Simulation summary

Formula, Space group, Functional, Formation enthalpy [eV per atom]
tetragonal InTlK2Te4, "I-42m, no. 121", PBEsol, -0.59